According to r²SCAN, Ba2AuZn3Ga4 (P-4m2) has an absolute value of eQV_zz/h at the gold nucleus of 67.8 MHz and a highest Au NQR frequency of 33.9 MHz.
At the r²SCAN level, Ca2FePt3Ge4 (P-4m2) shows a principal EFG component V_zz at the Fe site of -0.87 ×10²¹ V/m².
According to r²SCAN+U, MnRhSbO6 (C2/c) has a principal EFG component V_zz at the Mn site of -3.12 ×10²¹ V/m², a η of the EFG at Mn of 0.50, an absolute value of eQV_zz/h at the manganese nucleus of 24.9 MHz, a highest Mn NQR frequency of 7.16 MHz, a principal EFG component V_zz at the Rh site of 6.54 ×10²¹ V/m² and a η of the EFG at Rh of 0.23.
At the r²SCAN level, Fe2PdO (Cm) shows a resistivity–mean free path product along the worst axis of 199 ×10⁻¹⁶ Ω m².
According to r²SCAN, SrO/Ga2AsSb (remark: a learned potential made the glass; this method failed its lab check) has a density ρ of the insulating film of 4.264 g/cm^3 and an electronic dielectric constant of the gate insulator of 3.365.
At the r²SCAN level, Mg3SeS2 (Cc) shows a maximum Pockels coefficient r_max of 0.19 pm/V, a maximum n³r of 1.52 pm/V and a max. EO figure of merit n³r/ε_r (ε_r parallel to the field) of 0.24 pm/V.
At the r²SCAN level, the 193Ir Mössbauer spectrum of La8Ru3Ir (Cm) shows an Ir quadrupole splitting of 1.95 mm/s, a principal EFG component V_zz at the Ir site of 11.8 ×10²¹ V/m² and a η of the EFG at Ir of 0.64.
According to r²SCAN, NiAu2Sn2 (I41/amd) has an absolute value of eQV_zz/h at the gold nucleus of 80.2 MHz and a highest Au NQR frequency of 44.2 MHz.
At the r²SCAN level, Ba2CaPd3O6 (Fmmm) (temp. 300 K) shows a frequency at 50% cumulative lattice thermal conductivity of 153 1/cm and a frequency at 90% cumulative lattice thermal conductivity of 259 1/cm.
According to r²SCAN, Sc2NiPt (P4/mmm) has a principal EFG component V_zz at the Pt site of 6.36 ×10²¹ V/m² and a η of the EFG at Pt of 0.00.
At the r²SCAN+rVV10 with HSE06 band edges level, trigonal Te(10-10) with an orthorhombic Cd2GeAs4(001) overlayer shows a valence band discontinuity ΔE_v (positive if higher in Cd2GeAs4) of -0.10 eV and a conduction band discontinuity ΔE_c (positive if higher in Cd2GeAs4) of 0.27 eV.
At the r²SCAN level, KBe2B3O7 (C2/c) (temp. 300 K) shows a median group speed of heat-carrying modes in the direction of best heat conduction of 2.4 km/s and a median heat-carrier lifetime in the most thermally conductive direction of 4.3 ps.
According to r²SCAN with HSE06 band edges, a Zr antisite on the La site (ZrLa) in La2Zr2O7 pyrochlore (at the allowed chemical potentials that minimize its formation energy) (remark: further charges may be stable) has a defect formation enthalpy with the Fermi energy at midgap of -0.65 eV.
According to r²SCAN with spin–orbit coupling, CaFeRuB2 (I-4m2) has a MCA constant of 0.22 MJ/m³, a magnetic anisotropy energy (MAE) of 0.099 meV per magnetic atom, an anisotropy field B_a of 1.7 T, a magnetic hardness parameter √(K/(μ₀M_s²)) of 1.65 and a theoretical maximum energy product of 20 kJ/m³.
According to r²SCAN with HSE06 band edges, W on In's site in In6WO12 (R-3) (remark: further charges may be stable) has a classical activation barrier to radiationless hole capture at a centre of charge +2 of 1.22 eV.
At the r²SCAN+rVV10 level, C18H26F12HgN2P2S2 (P-1) shows an absolute value of eQV_zz/h at the mercury nucleus of 711 MHz and a highest Hg NQR frequency of 359 MHz.
According to r²SCAN with spin–orbit coupling, Mn6Si5 (Ibam) has a MCA constant of 0.29 MJ/m³, a magnetic anisotropy energy (MAE) of 0.041 meV per magnetic atom, an anisotropy field B_a of 0.56 T, a magnetic hardness parameter √(K/(μ₀M_s²)) of 0.47 and a theoretical maximum energy product of 327 kJ/m³.
According to r²SCAN, Cu3Ir4O12 (Im-3) has a magnitude of the Ir spin magnetic moment with spin-orbit coupling of 0.05 μB and a total spin magnetic moment with spin-orbit coupling of 2.15 μB per formula unit.
At the GW (G₀W₀@r²SCAN) level, MgCd2O3 (Cmc21) shows a calculated E_gap of 2.67 eV.
According to r²SCAN with spin–orbit coupling, Mn4GeSe8 (R-3m) has a MCA constant of -0.054 MJ/m³ and a magnetic anisotropy energy (MAE) of -0.024 meV per magnetic atom.
At the r²SCAN level, Sr8Ag2Ga (Cm) shows a principal EFG component V_zz at the Ag site of -6.78 ×10²¹ V/m², a η of the EFG at Ag of 0.76, a principal EFG component V_zz at the Ga site of 5.87 ×10²¹ V/m², a η of the EFG at Ga of 0.08, an absolute value of eQV_zz/h at the gallium nucleus of 24.3 MHz and a highest Ga NQR frequency of 12.1 MHz.
At the r²SCAN with spin–orbit coupling level, WMo3Se8 (P-6m2) (remark: The undoped crystal's own electrons and holes change the coefficient by 10 μV/K or more up to 10¹⁸ per cm³ at 900 K, and the second set's often at heavier doping and lower temperature too. Those values hang on the gap, and on giving electrons and holes the same relaxation time. r2SCAN usually makes a gap too narrow) shows a Seebeck coefficient at zero doping and 600 K with 1/τ(E) ∝ DOS(E) of 401 μV/K and a Seebeck coefficient at zero doping and 900 K with 1/τ(E) ∝ DOS(E) of 340 μV/K.
According to r²SCAN, BaMg2Pt2 (I4/mmm) has a principal EFG component V_zz at the Pt site of -22.6 ×10²¹ V/m² and a η of the EFG at Pt of 0.00.
According to r²SCAN with spin–orbit coupling, As8Te9 (R-3m) (remark: The undoped crystal's own electrons and holes change the coefficient by 10 μV/K or more up to 10¹⁹ per cm³ at 300 K, up to 10²⁰ at 600 K and up to 10²⁰ at 900 K, and the second set's often at heavier doping and lower temperature too. Those values, of which some even have their sign reversed, hang on the overlap, and on giving electrons and holes the same relaxation time. r2SCAN can close a real gap. HSE06 gives these bands no gap) has an intrinsic Seebeck coefficient along the a axis at 600 K of -24 μV/K, an intrinsic Seebeck coefficient along the a axis at 900 K of -38 μV/K and a Seebeck tensor component S_cc at 300 K without doping of -1 μV/K.